| Crystal | Space group | Case | Functional | Remark | Result |
|---|---|---|---|---|---|
| monoclinic Ga$_3$AlSb$_3$As | #8 | - | HSE06 | - | density 5.122 g/cm³; mean distance to the nearest neighbour 2.550 Å; lattice constant a 8.531 Å; lattice constant b 8.533 Å; lattice constant c 7.381 Å; β of the conventional cell 125.3 ° |
| FeIr3 | P63/mmc | - | PET-OMat-S (machine-learned potential) | not the ground state | volume 14 Å³ per atom |
| LuAu5 | F-43m | - | SevenNet-0 (machine-learned potential) | without LO-TO splitting | highest zone-center phonon frequency 226 cm⁻¹ |
| monoclinic NbVB$_8$ | #12 | at 6 GPa | PBEsol | - | lowest optical phonon at the zone centre (negative if imaginary) 239.5 cm⁻¹ |
| trigonal SrInGeH | #156 | fixed SrInSnH cell | GW (G0W0 from HSE06) | - | theoretical band gap 0.6 eV |
| orthorhombic ordered In$_{0.25}$Al$_{0.75}$P | #25 | fixed InAl$_3$As$_4$ cell | r2SCAN | - | mean distance to the nearest neighbour 2.473 Å; mean distance from the P site to its 4 nearest neighbours 2.505 Å |
| tetragonal SrMoO$_4$ | #141 | - | HSE06 | - | theoretical band gap 5.4 eV |
| rhombohedral C | #166 | +1.2% shear deformation between [1-100] and [0001] | LDA | - | energy relative to the unstrained cell -0.041 meV/atom; shear stress -0.065 GPa |